## Pb<sub>2</sub>ClF<sub>5</sub> (I4mm)
HSE06 results
remark: doubtful: the cell and its end members may not have kept one structure
alloy formation enthalpy from the Fm-3m parent compounds PbF<sub>3</sub> and PbCl<sub>3</sub>: -2.164 meV atom⁻¹

## PbCl<sub>2</sub>F (I4/mmm)
MS2 results
remark: doubtful: it includes the strain energy of another functional's geometry
alloy formation enthalpy from the Fm-3m parent compounds PbF<sub>3</sub> and PbCl<sub>3</sub>: -11.95 meV atom⁻¹